Simulation summary

We ran r2SCAN + T-matrix and Boltzmann transport on the point defect Ru_C in 4H-SiC (1×10²⁰ cm⁻³ neutral defects on carbon k sites in 4H) (remark: this method missed its lab check) and found that its mean phonon-defect scattering rate from the mass change alone (2 THz) is 0.90 ns⁻¹, its mean phonon-defect scattering rate from the mass change alone (3 THz) is 6.5 ns⁻¹, its mean phonon-defect scattering rate from the mass change alone (4 THz) is 40 ns⁻¹, its mean phonon-defect scattering rate from the mass change alone (6 THz) is 370 ns⁻¹, its mean phonon-defect scattering rate from the mass change alone (8 THz) is 90 ns⁻¹ and its mean phonon-defect scattering rate from the mass change alone (12 THz) is 73 ns⁻¹.